Crystal & Symmetry & Method & Real part of the dielectric constant at a wavelength of 633 nm & Imaginary part of the dielectric function at 633 nm \\
\hline
Zr$_4$Au$_2$In$_5$ & #10 & r2SCAN & 1.6 & 22 \\
ordered Hf$_{0.5}$Zr$_{0.5}$Pd & #123 & r2SCAN & -11 & 9.6 \\
ScZr$_2$Pd$_3$ & #123 & r2SCAN & -9.3 & 7.7 \\
Mn$_3$Ir & #123 & r2SCAN & 7.5 & 28 \\
La$_2$NiGe$_3$ & #69 & r2SCAN & 5.1 & 19 \\
Ca$_3$Cd$_2$In & #65 & r2SCAN & -2.6 & 12 \\
SrPd2As2 & P4/mmm & r2SCAN & 2.4 & 12 \\
La$_2$RhIrGe$_4$ & #38 & r2SCAN & -0.17 & 14 \\